DFT results

When La2Cu2O5 in Pbam is calculated with DFT-r2SCAN, the La 5d electron count per atom (filled states) is 1.2, the La 5d-band center vs. VBM (occupied states) is -3.68 eV, the La 4f electron count per atom (filled states) is 0.2, the La 4f-band center vs. VBM (occupied states) is -2.61 eV, the Cu 3d electron count per atom (filled states) is 9.2 and the Cu 3d-band center vs. VBM (occupied states) is -2.64 eV.
We ran DFT-r2SCAN on Sc2Ti3Ga4 in P2_1/c, #14 and found that its second-order elastic constant C44 is 60.1 GPa, its second-order elastic constant C55 is 58.7 GPa, its second-order elastic constant C66 is 73.6 GPa, its second-order elastic constant C15 is -1.3 GPa, its second-order elastic constant C25 is -10.1 GPa and its second-order elastic constant C35 is 2.1 GPa.
We ran DFT-r2SCAN on SrMgSn2 in Pnma, #62 and found that its computed SOC-corrected band gap is 0.00 eV.
When Y2TiRuSi2 in P-4m2, #115 is calculated with DFT-r2SCAN, the optical reflectivity R at 450 nm is 44 %, the optical reflectivity R at 550 nm is 43 %, the optical reflectivity R at 633 nm is 52 % and the optical reflectivity R at 650 nm is 52 %.
We ran DFT-r2SCAN on Ti3Mo2Pt in Cmmm, #65 and found that its resistivity–mean free path product along the worst axis is 12.9 ×10⁻¹⁶ Ω m².
When ZnGa3As4 in I-42m, #121 is calculated with DFT-r2SCAN, the arsenic 4s band centre (filled states only, Fermi level at zero) is -10.45 eV, the As 4p electron count per atom (filled states) is 3.8 and the arsenic 4p band centre (filled states only, Fermi level at zero) is -2.42 eV.
We ran r²SCAN shifted to the HSE06 gap on RbGd(NH2)4 in C2/c, #15 and found that its static index of refraction (electronic only) is 1.66, its electronic dielectric constant is 2.75, its refractive index n (λ = 589 nm) is 1.69, its zero-frequency electronic birefringence Δn(0) is 0.032, its refractive-index anisotropy at 589 nm is 0.041 and its V_d is 31.
When MgVF6 in P-1, #2 is calculated with r²SCAN+U shifted to the HSE06 gap, the refractive index n at 55° from [010] (λ = 589 nm) is 1.54, the index of refraction at 27° to the a-axis for a wavelength of 589 nm is 1.56 and the refractive index n at 47° from [010] (λ = 589 nm) is 1.57.